Simulation summary

At the vdW-DF level, rock-salt YN (Fm-3m) (+0.5% biaxial strain in the (001) plane) shows a lowest zone-center optical phonon frequency (negative if imaginary) of 151.5 cm^-1.
At the DFT-PBEsol level, Ta$_2$Mo$_3$ (Fmmm) shows a lowest zone-center optical phonon frequency (negative if imaginary) of 81.60 cm^-1.
At the PET-MAD-S 1.6 (machine-learned potential) level, SrCaCl2 (R-3m) (remark: doubtful: it relaxed to a cell whose proportions differ from the given one's by over 8%; without LO-TO splitting) shows a top zone-centre optical mode of 203 cm^-1.
According to DFT-HSE06, MgPtPdGa (Pmmm) has a calculated E$_g$ of 0.00 eV.
At the DFT-r2SCAN level, Cd$_2$GeSiN$_4$ (I-4) (remark: without LO-TO splitting) shows a top zone-centre optical mode of 857 cm^-1.
At the DFT-r2SCAN level, In$_3$SbTe$_2$ (Immm) shows a volumetric mass density of 6.798 g/cm^3, an average nearest-neighbor distance of 3.047 Å, a unit-cell parameter a of 4.376 Å, a b-axis lattice constant of 6.144 Å, a lattice parameter c of 13.11 Å and an In-site bond length averaged over the 6 nearest neighbours of 3.087 Å.
According to DFT-r2SCAN, CsPN$_2$ (Fd-3m) has a volume per atom of 13.8 Å³ per atom.
According to PET-MAD-S 1.6+D3(BJ) (machine-learned potential), GeSiCSn (Cc) (at 2.5 GPa) has a volume per atom of 17.2 Å³ per atom.
According to PET-OMat-S (machine-learned potential), TaNi$_4$Ga (F-43m) has a longitudinal wave velocity of the polycrystalline aggregate of 5.194 km/s, a S-wave velocity of the polycrystalline material of 2.565 km/s and a Debye temperature (elastic) of 370.0 K.
At the DFT-r2SCAN level, SrPt2Zn3 (P6/mmm) (+2.25% shear strain between [11-20] and [1-100]) shows an average nearest-neighbor distance of 2.696 Å, a minimum distance from Zn to its nearest neighbors of 2.594 Å and a longest center-to-vertex distance in the Zn coordination polyhedron of 2.814 Å.
According to HISS, MoP (P6$_3$/mmc) has a DOS near E$_F$ (about ±0.2 eV) of 0.289 states/eV per atom.
At the PET-OMAD-S (machine-learned potential) level, InGaPAs (Pmm2) shows an E$_{form}$ of -0.25 eV per atom.
At the MACE-MPA-0 (machine-learned potential) level, HfNb$_2$Mo (Cmmm) shows a volume per atom of 18.3 Å³ per atom.
At the DFT-HSE06 level, CaIrAl$_3$ (I4mm) shows a calculated E$_g$ of 0.00 eV.
According to DFT-r2SCAN, Cd2Be4S3Se3 (P3m1) has an E$_{form}$ of -0.89 eV per atom.
Measurements on Ti2N (P42/mnm) find a density of 4.913 g/cm³ (X-ray density). At the DFT-r2SCAN level, Ti$_2$N (P-3m1) shows a volumetric mass density of 4.921 g/cm^3, an average nearest-neighbor distance of 2.090 Å, a unit-cell parameter a of 2.991 Å, a lattice parameter c of 4.779 Å and a Ti-site bond length averaged over the 3 nearest neighbours of 2.090 Å.
At the DFT (LDA) level, ZrCo$_3$B (Pm-3m) (remark: doubtful: the average over energy may be far from the value at the Fermi level itself, and can even change the other way) shows a DOS near E$_F$ (about ±0.2 eV) of 0.187 states/eV per atom.
At the DFT-PBEsol level, CsLiNiF6 (P312) shows an E$_{form}$ of -2.20 eV per atom.
According to GFN1-xTB (tight binding), Nb$_3$MoS$_8$ (R3m) (+3% biaxial strain in the (0001) plane, other dimensions held) (remark: doubtful: it relaxed to a cell whose proportions differ from the given one's by over 8%) has a DOS near E$_F$ (about ±0.4 eV) of 0.825 states/eV per atom, a strain-induced change in total energy of 14.64 meV/atom and a mean biaxial stress (tension positive) of 4.433 GPa.
According to DFT-PBEsol, Sb2O5 (Fdd2) (-2% biaxial strain in the (001) plane) has a strain-induced change in total energy of 3.242 meV/atom and a mean biaxial stress (tension positive) of -1.768 GPa.
According to DFT-HSE06, PbMgC$_2$O$_6$ (R-3) (on the lattice of BaMgC2O6) has a calculated direct band gap of 5.749 eV.
According to DFT-PBEsol, HfTaAlC (P-6m2) has a lowest zone-center optical phonon frequency (negative if imaginary) of 59.59 cm^-1, an e-ph resistivity at room temperature (I ∥ ab) of 23.60 μΩ-cm, a phonon contribution to the c-axis resistivity at room temperature of 33.61 μΩ-cm, a λ of 0.269 and an average distance an electron travels between collisions at room temperature of 8.652 nm.
According to r²SCAN+rVV10, AuTlBr$_4$ (C2/m) (-2.25% biaxial strain in the (010) plane) has a strain-induced change in total energy of 3.770 meV/atom and a mean biaxial stress (tension positive) of -0.861 GPa.
According to vdW-DF2, HfMo2O8 (P-3m1) (-1.2% biaxial strain in the (0001) plane) has a strain-induced change in total energy of 1.861 meV/atom and a mean biaxial stress (tension positive) of -1.448 GPa.
At the DFT-HSE06 level, K$_6$O$_2$S (P-31m) (at 3 GPa) shows a lowest zone-center optical phonon frequency (negative if imaginary) of -47.53 cm^-1.
At the DFT-r2SCAN level, Ba$_2$RuRhSi$_2$ (P-4m2) (remark: doubtful: it relaxed to a cell whose proportions differ from the given one's by over 8%) shows a DOS near E$_F$ (about ±0.2 eV) of 0.766 states/eV per atom, a Voigt–Reuss–Hill shear modulus of 18.28 GPa, a VRH Young's modulus of 45.09 GPa, an elastic modulus C$_{11}$ of 116.5 GPa, an elastic modulus C$_{12}$ of 34.20 GPa and an elastic modulus C$_{13}$ of 8.56 GPa.
According to DFT-r2SCAN, Ti3Zn2Sn (P4/mmm) has an E$_{form}$ of -0.20 eV per atom.
Experiment gives SO2 (phase not stated) a density of 1.928 g/cm³ (82 K). At the DFT-PBEsol level, SO$_2$ (Ama2) shows a volumetric mass density of 2.443 g/cm^3, an average nearest-neighbor distance of 1.525 Å, a unit-cell parameter a of 4.818 Å and a S-site bond length averaged over the 3 nearest neighbours of 1.600 Å.
According to PBEsol+D3(BJ), RbLiCdTe2 (I-4m2) (remark: doubtful: it includes the strain energy of another functional's geometry) has an E$_{form}$ of -0.81 eV per atom.
According to DFT-PBEsol, BaY$_2$O$_4$ (Fd-3m) (+1.5% biaxial strain in the (110) plane) (remark: without LO-TO splitting) has a top zone-centre optical mode of 546 cm^-1.
Measurements on La2Hf2O7 (pyrochlore, Fd-3m) find a highest zone-centre phonon of 755 cm⁻¹ (powder, highest Raman-active mode, F2g, Raman spectroscopy). At the DFT-r2SCAN level, La$_2$Hf$_2$O$_7$ (C2/m) (remark: without LO-TO splitting) shows a top zone-centre optical mode of 798 cm^-1.
At the optB88-vdW level, Mo$_4$W (P-1) shows a DOS near E$_F$ (about ±0.4 eV) of 0.654 states/eV per atom.